First-principles data

Calculations on SrAg2GeS4 (I222, orthorhombic) with r²SCAN yield a position of the strongest infrared absorption band of 388 1/cm, an intensity of the strongest IR band of 329 km/mol, a ΣI_IR of 2051 km/mol and a highest infrared-active longitudinal optical mode frequency of 408 1/cm.
With r2SCAN+U and HSE06, we obtain for LaMnSbO6 (P312, trigonal) a position of the strongest infrared absorption band of 466 1/cm, an intensity of the strongest IR band of 3144 km/mol, a ΣI_IR of 7823 km/mol and a highest infrared-active longitudinal optical mode frequency of 719 1/cm.
With r²SCAN, we obtain for Ba3Al10TiO20 (C2/m, monoclinic) a position of the strongest infrared absorption band of 611 1/cm, an intensity of the strongest IR band of 3506 km/mol, a ΣI_IR of 25861 km/mol and a highest infrared-active longitudinal optical mode frequency of 986 1/cm.
With r²SCAN, we obtain for inverse spinel Zn2SnO4 (Imma, orthorhombic) a position of the strongest infrared absorption band of 375 1/cm, an intensity of the strongest IR band of 1342 km/mol, a ΣI_IR of 4067 km/mol and a highest infrared-active longitudinal optical mode frequency of 667 1/cm.
Calculations on CuUO4 (P21/c, monoclinic) with r2SCAN and HSE06 yield a position of the strongest infrared absorption band of 420 1/cm, an intensity of the strongest IR band of 1377 km/mol, a ΣI_IR of 5820 km/mol and a highest infrared-active longitudinal optical mode frequency of 852 1/cm.
Calculations on AuCl (I41/amd, tetragonal) with r2SCAN+rVV10 and r2SCAN yield a position of the strongest infrared absorption band of 319 1/cm, an intensity of the strongest IR band of 50.1 km/mol, a ΣI_IR of 69.8 km/mol and a highest infrared-active longitudinal optical mode frequency of 327 1/cm.
Calculations on Zn3MnSe4 (I-42m) with r2SCAN and PBEsol+U yield a position of the strongest infrared absorption band of 199 1/cm, an intensity of the strongest IR band of 660 km/mol, a ΣI_IR of 1368 km/mol and a highest infrared-active longitudinal optical mode frequency of 246 1/cm.
With r²SCAN, we obtain for Ag3Ge5P6 (I-43m) a position of the strongest infrared absorption band of 360 1/cm, an intensity of the strongest IR band of 1174 km/mol, a ΣI_IR of 2117 km/mol and a highest infrared-active longitudinal optical mode frequency of 389 1/cm.
Calculations on ZnV3O7 (P-1, triclinic) with r2SCAN+U and HSE06 yield a position of the strongest infrared absorption band of 285 1/cm, an intensity of the strongest IR band of 2576 km/mol and a ΣI_IR of 14642 km/mol.
Calculations on MnAlF5 (Cmcm) with r2SCAN+U and HSE06 yield a position of the strongest infrared absorption band of 619 1/cm, an intensity of the strongest IR band of 458 km/mol, a ΣI_IR of 2268 km/mol and a highest infrared-active longitudinal optical mode frequency of 759 1/cm.
With r2SCAN+rVV10 and r2SCAN, we obtain for triclinic TlSbS2 a position of the strongest infrared absorption band of 107 1/cm, an intensity of the strongest IR band of 686 km/mol, a ΣI_IR of 2067 km/mol and a highest infrared-active longitudinal optical mode frequency of 350 1/cm.
With r²SCAN, we obtain for MgCdS2 (P-4m2, tetragonal) a position of the strongest infrared absorption band of 241 1/cm, an intensity of the strongest IR band of 367 km/mol, a ΣI_IR of 1330 km/mol and a highest infrared-active longitudinal optical mode frequency of 404 1/cm.
With r²SCAN, we obtain for Ni2W(CN)8 (I4/mcm) a position of the strongest infrared absorption band of 2222 1/cm, an intensity of the strongest IR band of 1456 km/mol, a ΣI_IR of 2659 km/mol and a highest infrared-active longitudinal optical mode frequency of 2237 1/cm.
With r2SCAN+U and HSE06, we obtain for MnSO4 (Pnma, orthorhombic) a position of the strongest infrared absorption band of 1099 1/cm, an intensity of the strongest IR band of 870 km/mol, a ΣI_IR of 4065 km/mol and a highest infrared-active longitudinal optical mode frequency of 1245 1/cm.
Calculations on delafossite CuCoO2 with r2SCAN+U yield a position of the strongest infrared absorption band of 618 1/cm, an intensity of the strongest IR band of 1155 km/mol, a ΣI_IR of 1395 km/mol and a highest infrared-active longitudinal optical mode frequency of 766 1/cm.
With r2SCAN+U and HSE06, we obtain for RbWO(P2O7) (P21/c, monoclinic) a position of the strongest infrared absorption band of 1020 1/cm, an intensity of the strongest IR band of 2318 km/mol, a ΣI_IR of 10251 km/mol and a highest infrared-active longitudinal optical mode frequency of 1300 1/cm.
Calculations on CoAsO4 (I41md, tetragonal) with r2SCAN+U yield a position of the strongest infrared absorption band of 717 1/cm, an intensity of the strongest IR band of 1373 km/mol, a ΣI_IR of 4270 km/mol and a highest infrared-active longitudinal optical mode frequency of 846 1/cm.
With r2SCAN+U and HSE06, we obtain for perovskite SmCrO3 a position of the strongest infrared absorption band of 393 1/cm, an intensity of the strongest IR band of 706 km/mol, a ΣI_IR of 4605 km/mol and a highest infrared-active longitudinal optical mode frequency of 716 1/cm.
With r²SCAN, we obtain for Zr2RuPtBi2 (I-42d, tetragonal) a position of the strongest infrared absorption band of 203 1/cm, an intensity of the strongest IR band of 1043 km/mol, a ΣI_IR of 2123 km/mol and a highest infrared-active longitudinal optical mode frequency of 230 1/cm.
With r2SCAN+rVV10 and r2SCAN, we obtain for Ge4Te3Se (R3m) a position of the strongest infrared absorption band of 88 1/cm, an intensity of the strongest IR band of 3228 km/mol, a ΣI_IR of 6267 km/mol and a highest infrared-active longitudinal optical mode frequency of 184 1/cm.
With r2SCAN+rVV10 and r2SCAN, we obtain for Al2BiSb (I-42d, tetragonal) a position of the strongest infrared absorption band of 306 1/cm, an intensity of the strongest IR band of 503 km/mol, a ΣI_IR of 859 km/mol and a highest infrared-active longitudinal optical mode frequency of 322 1/cm.
With r2SCAN+U and HSE06, we obtain for InV3O8 (P1, triclinic) a position of the strongest infrared absorption band of 415 1/cm, an intensity of the strongest IR band of 2208 km/mol, a ΣI_IR of 14381 km/mol and a highest infrared-active longitudinal optical mode frequency of 1025 1/cm.
With r²SCAN, we obtain for Ba2SrSc2O6 (I4/mmm, tetragonal) a position of the strongest infrared absorption band of 304 1/cm, an intensity of the strongest IR band of 3664 km/mol, a ΣI_IR of 9331 km/mol and a highest infrared-active longitudinal optical mode frequency of 662 1/cm.
With r²SCAN, we obtain for SrCuN (Pnma, orthorhombic) a position of the strongest infrared absorption band of 719 1/cm, an intensity of the strongest IR band of 414 km/mol, a ΣI_IR of 1999 km/mol and a highest infrared-active longitudinal optical mode frequency of 769 1/cm.
Calculations on α-K2Te2 with r2SCAN+rVV10 and r2SCAN yield a position of the strongest infrared absorption band of 125 1/cm, an intensity of the strongest IR band of 84.8 km/mol, a ΣI_IR of 220 km/mol and a highest infrared-active longitudinal optical mode frequency of 150 1/cm.
With r²SCAN, we obtain for Cu2InAlSe4 (I-4, tetragonal) a position of the strongest infrared absorption band of 343 1/cm, an intensity of the strongest IR band of 606 km/mol, a ΣI_IR of 1501 km/mol and a highest infrared-active longitudinal optical mode frequency of 358 1/cm.
With r2SCAN+U and HSE06, we obtain for SrNi(SO4)2 (R-3, rhombohedral) a position of the strongest infrared absorption band of 1104 1/cm, an intensity of the strongest IR band of 3638 km/mol, a ΣI_IR of 6990 km/mol and a highest infrared-active longitudinal optical mode frequency of 1211 1/cm.
With r2SCAN+rVV10 and r2SCAN, we obtain for GeO (Imm2, orthorhombic) a position of the strongest infrared absorption band of 368 1/cm, an intensity of the strongest IR band of 554 km/mol, a ΣI_IR of 1256 km/mol and a highest infrared-active longitudinal optical mode frequency of 697 1/cm.
Calculations on CsLiF2 (C2/c, monoclinic) with r²SCAN yield a position of the strongest infrared absorption band of 487 1/cm, an intensity of the strongest IR band of 206 km/mol, a ΣI_IR of 878 km/mol and a highest infrared-active longitudinal optical mode frequency of 588 1/cm.
With r²SCAN, we obtain for Al2(HPO3)3 (P63/m, hexagonal) a position of the strongest infrared absorption band of 1208 1/cm, an intensity of the strongest IR band of 2144 km/mol, a ΣI_IR of 10909 km/mol and a highest infrared-active longitudinal optical mode frequency of 2538 1/cm.
With r²SCAN, we obtain for RbNdW2O8 (C2/c) a position of the strongest infrared absorption band of 763 1/cm, an intensity of the strongest IR band of 2507 km/mol, a ΣI_IR of 11148 km/mol and a highest infrared-active longitudinal optical mode frequency of 942 1/cm.
With r2SCAN+rVV10 and r2SCAN, we obtain for Hg3AsSe4I (P63mc, hexagonal) a position of the strongest infrared absorption band of 135 1/cm, an intensity of the strongest IR band of 405 km/mol, a ΣI_IR of 1127 km/mol and a highest infrared-active longitudinal optical mode frequency of 273 1/cm.